Simulation summary

* orthorhombic YAu$_{3}$(0 0 1) surface (Pmmn): r²SCAN E$_{surf}$ 0.99 J/m2
* TiNbS (P4/nmm): r²SCAN E$_{form}$ -1.03 eV per atom
* orthorhombic Hf$_{6}$Zr$_{3}$N (Cmc2$_{1}$): r²SCAN elongation of the Wulff shape 1.1, equilibrium morphology flatness 1, area-weighted mean surface energy from the Wulff construction 1.99 J/m2, formation energy ΔE$_{f}$ for a 5 nm crystallite -0.095 eV per atom, sphericity of the equilibrium crystal shape 0.96
* triclinic Tl$_{2}$Sr$_{12}$Zn$_{25}$O$_{39}$ (P1), spin polarization neglected: HSE volume per atom 12.6 Å³ per atom
* TlMg5Cd3Se9 (P1): HSEsol theoretical band gap 0.85 eV
* Cu2GeO3 (Cc): the study of doping limits (r2SCAN, against HSE06's band edges) n-type doping limit (E$_{CBM}$ − E$_{F}$) 0.69 eV, p-type dopability limit above the valence band edge -0.31 eV
* cubic Ni(IO$_{3}$)$_{2}$ (Pa$\bar{3}$): r2SCAN+U net spin moment 0.00 Bohr magnetons per atom
* tetragonal Nb$_{4}$TlS$_{2}$ (I4/mmm): r²SCAN E$_{form}$ -0.62 eV per atom
* TaMo7Ge4Si12 (I4/mmm), (103) surface: r²SCAN E$_{surf}$ 2.16 J/m2
* rhombohedral Lu$_{2}$HgSe$_{2}$S$_{2}$(0001) surface (R$\bar{3}$m): HSE06, as a correction to r2SCAN+rVV10 (remark: the crystal distorts in a learned potential) IP (HSE06, most stable facet) 7.27 eV, HSE06 electron affinity 5.18 eV
* cubic BaSrAlTaO$_{6}$ (F$\bar{4}$3m): r²SCAN density ρ 7.17 g/cc, E$_{hull}$ (compound itself excluded from the hull) 11 meV atom⁻¹, cohesive energy per atom 6.57 eV per atom
* trigonal PbTcO$_{3}$(10$\bar{1}$0) surface (P31c): the study of adsorption in HSE06+D4 (starting from r2SCAN's structures) E$_{ads}$ of H$_{2}$O (HSE06+D4) -0.98 eV
* tetragonal MgCd$_{2}$GeTe$_{4}$(0 0 1) surface (I$\bar{4}$): r²SCAN E$_{surf}$ 0.26 J/m2
* trigonal RbNd$_{2}$PTe$_{2}$ (P$\bar{3}$m1): r2SCAN+rVV10 rigidity modulus 27 GPa, Young modulus 66 GPa
* rhombohedral SnMoO$_{3}$ (R$\bar{3}$): r²SCAN density ρ 5.57 g/cc, E$_{hull}$ (compound itself excluded from the hull) 120 meV atom⁻¹, cohesive energy per atom 5.19 eV per atom, Fermi-level density of states 0.28 per eV per atom
* Sn2Nb2O7 (Iba2), (100) surface: r²SCAN E$_{surf}$ 0.09 J/m2